MoTaTe4, sheet by DFT (PBE) => ΔHf -0.28 eV per atom